First-principles data

When monoclinic ZrTi2Ni3PdAs4 (Pm) is calculated with DFT (r2SCAN), the bulk modulus is 146 GPa.
We ran DFT (r2SCAN) on La6CoIr2Au (R3) and found that its plasma frequency is 1.98 eV, its rms Fermi velocity is 2.55 ×10⁵ m/s, its resistivity times mean free path is 34.8 ×10⁻¹⁶ Ω m², its lowest plasma frequency is 1.95 eV, its highest plasma frequency is 2.00 eV and its resistivity times mean free path along best axis is 34.1 ×10⁻¹⁶ Ω m².
We ran hybrid DFT (HSE06) on K2Al(IO3)6 (R-3) and found that its calculated band gap is 0.00 eV.
When monoclinic Pd(SO4)2 (C2/m) is calculated with r2SCAN+rVV10, the electrons per atom (filled shells, Pd 4d) is 8.0, the band centre from the valence band top (filled shells, Pd 4d) is -3.44 eV, the electrons per atom (filled shells, S 3p) is 1.3, the band centre from the valence band top (filled shells, S 3p) is -6.25 eV, the electrons per atom (filled shells, O 2p) is 4.7 and the band centre from the valence band top (filled shells, O 2p) is -3.24 eV.
We ran r2SCAN+rVV10 on monoclinic Cs2AuZnO (P21/m) and found that its states at the Fermi level per eV per atom of its element (Au 5d) is 0.022, its states at the Fermi level per eV per atom of its element (Zn 3d) is 0.006 and its states at the Fermi level per eV per atom of its element (O 2p) is 0.052.
We ran DFT (r2SCAN) on tetragonal CaRu2GeAs (I4mm) and found that its interband ε2 (0.5 eV) is 20, its interband ε2 (0.75 eV) is 15, its interband ε2 (1 eV) is 16, its interband ε2 (1.25 eV) is 14, its interband ε2 (1.5 eV) is 12 and its interband ε2 (2 eV) is 17.
When La3Pd3Au2 (P-62m) is calculated with DFT (r2SCAN), the electrons per atom (filled shells, La 5d) is 2.1, the band centre from the Fermi level (filled shells, La 5d) is -2.61 eV, the electrons per atom (filled shells, La 4f) is 0.2, the band centre from the Fermi level (filled shells, La 4f) is -2.53 eV, the electrons per atom (filled shells, Pd 4d) is 9.3 and the band centre from the Fermi level (filled shells, Pd 4d) is -3.07 eV.
When orthorhombic Eu2CdP2 (Cmc21) is calculated with r2SCAN+rVV10, the states at the Fermi level per eV per atom of its element (Eu 5d) is 0.046, the states at the Fermi level per eV per atom of its element (Eu 4f) is 0.22, the states at the Fermi level per eV per atom of its element (Cd 4d) is 0.001 and the states at the Fermi level per eV per atom of its element (P 3p) is 0.021.